{"formula": "Ga2TeS2", "sg": "I41md, tetragonal", "xc": "r²SCAN+D3(BJ)", "remark": "doubtful: it includes the strain energy of another functional's geometry", "mixing enthalpy with respect to I41md Ga2S3 and I41md Ga2Te3 [meV atom⁻¹]": -51.69}